{"formula": "scheelite-type BaWO4", "sg": "I41/a", "case": "-1% biaxial strain in the (001) plane", "xc": "PET-MAD-S 1.6 (machine-learned potential)", "elastic strain energy [meV/atom]": 1.139, "average in-plane stress (tensile positive) [GPa]": -1.098}
{"formula": "cubic intermetallic CaZn", "sg": "#221", "xc": "GGA-PBEsol", "mean atomic volume [A^3/atom]": 23.5}
{"formula": "Y2RuNi", "sg": "P4/mmm", "xc": "GGA-PBEsol", "E_f [eV/atom]": -0.34}
{"formula": "tetragonal Au5SiP", "sg": "#123", "xc": "HSE", "DOS within ~0.2 eV of EF [states/eV per atom]": 0.250}
{"formula": "cubic Fe3PdO (iron palladium oxide)", "sg": "#221", "xc": "RPA@PBEsol", "remark": "doubtful: it includes the strain energy of another functional's geometry", "E_f [eV/atom]": -0.39}
{"formula": "tetragonal ScZrTe (scandium zirconium telluride)", "sg": "#129", "xc": "RPA@r2SCAN", "E_f [eV/atom]": -0.79}
{"formula": "cubic intermetallic ScNi4Zn", "sg": "#216", "xc": "SCAN", "DOS within ~0.2 eV of EF [states/eV per atom]": 0.576}
{"formula": "monoclinic intermetallic NbAl", "sg": "#8", "xc": "BEEF-vdW", "DOS within ~0.2 eV of EF [states/eV per atom]": 0.616}